First-principles data

- Ca1 Cl6 Na2 Sn1 in R3, rhombohedral: DFT-HSE06 theoretical smallest direct gap 4.702 eV
- Sr4SnSi2GeO12 in P1: HLE16 hole mass (harmonic mean over directions) 4.116 m_e
- Ag1 Cs1 O2 in C2/c, monoclinic: DFT (LDA) lowest optical phonon at the zone centre (negative if imaginary) 53.76 cm⁻¹
- In1 S3 Si1 in P-31m, trigonal: BEEF-vdW volume 23.9 Å³/atom
- half-Heusler TaCoSn in F-43m, cubic: DFT-HSE06 mean electron mass 0.85 m_e
- N1 O1 Sb1 in Cc, monoclinic, -0.5% (001) biaxial strain: rev-vdW-DF2 (remark: doubtful: it relaxed to a cell whose proportions differ from the given one's by over 8%; without LO-TO splitting) top optical phonon 739 cm-1
- Ga1 In1 Mg1 O4 in R3m, rhombohedral: DFT-PBEsol volume 11.6 Å³/atom
- F5 P1 in P63/mmc, hexagonal, under 1 GPa pressure: PET-MAD-S 1.6+D3(BJ) (machine-learned potential) lowest optical phonon at the zone centre (negative if imaginary) 55.70 cm⁻¹
- ordered VS1.5Te0.5 in P3m1, trigonal: r2SCAN+rVV10 lowest optical phonon at the zone centre (negative if imaginary) 25.94 cm⁻¹
- Cu4 Fe3 Ga1 in P4/mmm, tetragonal: DFT-r2SCAN lowest optical phonon at the zone centre (negative if imaginary) 120.5 cm⁻¹
- Al4 S4 Se1 Te1 in Cm, monoclinic, (100) biaxial strain, ε∥ = -4.5%, ε⊥ = 0: TASK theoretical smallest direct gap 1.972 eV
- C1 N2 Ti4 in I4/mmm, tetragonal: SG4 volume 10.8 Å³/atom
- Pt3S in Cmcm: BEEF-vdW energy of formation 0.03 eV/atom
- CaCl2-type PtO2, [001] axis strained uniaxially by -3%: DFT-HSE06 theoretical smallest direct gap 2.128 eV, energy relative to the unstrained cell 13.65 meV/atom, uniaxial stress, positive in tension -13.14 GPa
- Cu1 Nb1 O3 in C2/m, monoclinic, +0.8% (001) biaxial strain: DFT-r2SCAN (remark: without LO-TO splitting) top optical phonon 885 cm-1
- BaIn2PbO6 in R-3: HISS theoretical band gap 4.18 eV